DFT results

Task: estimate the HISS result for the (100) surface of tetragonal MnPdNiGa (I-4m2, no. 119) (9.5 Å film).
Answer: work function 4.3 eV

Q: What does HSE06 give for the (100) surface of orthorhombic MgZn$_{2}$S$_{2}$Te (Imm2, no. 44) (8.0 Å film)?
A: The surface energy is 0.3 J/m².

Q: What does HISS give for the (001) surface of Cr4AlTe8 (F-43m) (5.5 Å film)?
A: The theoretical band gap is 0.0 eV.

Task: estimate the PBEsol result for the (010) surface of monoclinic MgIn$_{2}$ (Cm, no. 8) (5.0 Å film).
Answer: surface energy 0.6 J/m²

Task: estimate the r2SCAN result for monoclinic CaPd$_{4}$Au$_{8}$ (C2/m, no. 12).
Answer: lattice constant a 10.76 Å, lattice constant b 9.199 Å and lattice constant c 5.582 Å

Task: estimate the r2SCAN result for the (1 0 0) facet of NdNi2P2 (neodymium nickel phosphide) (I4/mmm, #139) (3.9 Å thick film).
Answer: surface energy 1.4 J/m²

Task: estimate the PBEsol result for orthorhombic Ru$_{4}$IrPtNi$_{2}$Al$_{8}$ (Fmm2, no. 42).
Answer: volume 13 Å³ per atom

Task: estimate the r2SCAN result for the (100) surface of tetragonal Ti$_{2}$Pt (I4/mmm, no. 139) (9.4 Å film).
Answer: mean distance to the nearest neighbour 2.627 Å, distance between the film's outermost nuclei 7.687 Å and shortest distance between two atoms 2.603 Å

Task: estimate the r2SCAN result for the (10-10) surface of rhombohedral InSbSe$_{2}$ (R-3m, no. 166) (4.8 Å film).
Answer: theoretical band gap 0.0 eV

Q: What does HSE06 give for cubic Li$_{4}$YLu$_{3}$Pt$_{4}$Ge$_{4}$ (P-43m, no. 215)?
A: The theoretical band gap is 0.9 eV.

Q: What does r²SCAN+SOC give for CaLaPdCu (Pm)?
A: The volume is 25 Å³ per atom.

Task: estimate the PBEsol result for SrPb2Te2Se (C2).
Answer: volume 33 Å³ per atom

Task: estimate the r2SCAN result for sulfur substituting for arsenic in NiAs-type aluminum arsenide (P6$_{3}$/mmc, no. 194) (5.56% S) (remark: doubtful).
Answer: density of states within about 0.4 eV of the Fermi level 0.104 states/eV per atom

Task: estimate the rev-vdW-DF2 result for a sheet of rhombohedral lanthanum dibromide (R3m, no. 160) (4 layers).
Answer: theoretical band gap 0.0 eV

Task: estimate the r²SCAN+D3(BJ) result for monoclinic NbSn$_{2}$S$_{4}$Se$_{2}$ (C2/m, no. 12).
Answer: formation energy -0.7 eV per atom

Q: What does MACE-MPA-0 (machine-learned potential) give for hexagonal HfCuZn (P-6m2, no. 187)?
A: The volume is 16 Å³ per atom.

Q: What does r2SCAN give for tetragonal tin disulfide (I-42d, no. 122)?
A: The volume is 29 Å³ per atom.

Task: estimate the HSE06 result for monoclinic Ba$_{2}$CaPt$_{7}$Al$_{2}$ (C2/m, no. 12).
Answer: density of states within about 0.4 eV of the Fermi level 0.289 states/eV per atom

Q: What does PET-OMat-S (machine-learned potential) give for nickel substituting for cobalt (next to 7 Si and 1 V) in rhombohedral VCo$_{2}$Si$_{3}$ (R3m, no. 160) (1 in 8)?
A: The substitution energy is 0.0 eV.

Q: What does PBEsol give for a neutral P vacancy (site 2 of 2) in In6NP2As3 (P1) (24-atom cell, from the pure elements)?
A: The formation energy is 2.0 eV.

Task: estimate the PBEsol result for orthorhombic Sr$_{3}$GeO (Imma, no. 74).
Answer: lattice constant a 7.074 Å, lattice constant b 10.02 Å, lattice constant c 7.110 Å, density 4.632 g/cm³, mean distance to the nearest neighbour 2.655 Å and mean distance from Ge to its 12 nearest neighbours 3.554 Å

Q: What does TM give for indium substituting for tungsten (site 1 of 2) in orthorhombic SnW$_{2}$MoS$_{8}$ (Pmm2, no. 25) (1 in 4)?
A: The density of states within about 0.4 eV of the Fermi level is 0.432 states/eV per atom.

Task: estimate the r²SCAN+SOC result for phosphorus substituting for antimony in tetragonal ZnSiSb$_{2}$ (I-42d, no. 122) (1 in 32) (remark: doubtful: it includes the strain energy of another functional's geometry).
Answer: substitution energy -0.4 eV

Q: What does HSE06 give for the (10-10) surface of hexagonal Mg$_{3}$Y$_{3}$CuSi$_{2}$ (P-62m, no. 189) (12.4 Å film)?
A: The theoretical band gap is 0.0 eV.